Calculations on NbOI2-structured monolayer NbOBr2 (biaxial strain of -1%, optimized from a polar starting geometry) with LDA (remark: not checked against measurements; it has no polar well) yield a lattice constant along the metal-oxygen chain axis of 3.776 angstrom, a repeat distance along the halogen-bridged axis of 6.834 angstrom, a thickness t between the top and bottom planes of atoms of 4.16 angstrom, a metal dimerization Δ = d_long − d_short of the M–M distances across the halogen bridges of 0.923 angstrom, a σ_2D along the metal–oxygen chains (tensile > 0) of -2.49 N/m and a 2-dimensional stress along the halogen-bridged axis, positive when tensile of -0.68 N/m.

Calculations on NbOI2-structured monolayer NbOCl2 (biaxial strain of -1%, optimized from a polar starting geometry) with LDA (remark: not checked against measurements; it has no polar well) yield a lattice constant along the metal-oxygen chain axis of 3.783 angstrom, a repeat distance along the halogen-bridged axis of 6.525 angstrom, a thickness t between the top and bottom planes of atoms of 3.86 angstrom, a metal dimerization Δ = d_long − d_short of the M–M distances across the halogen bridges of 0.745 angstrom, a σ_2D along the metal–oxygen chains (tensile > 0) of -1.73 N/m and a 2-dimensional stress along the halogen-bridged axis, positive when tensile of -0.68 N/m.